DFT results

Ti (space group No. 166), +1.6% uniaxial strain along [1-100], other dimensions held by MEAM (force field) => strain energy 2.353 meV/atom, longitudinal stress in uniaxial tension (+) or compression (−) 2.633 GPa
FeCoPt (space group Pnma) by PET-OMat-S (machine-learned potential) => formation enthalpy -0.10 eV atom⁻¹